When In5Ag4Au3 (Cm) is calculated with r2SCAN, the mean distance from Au to its 9 nearest neighbours is 2.908 Å.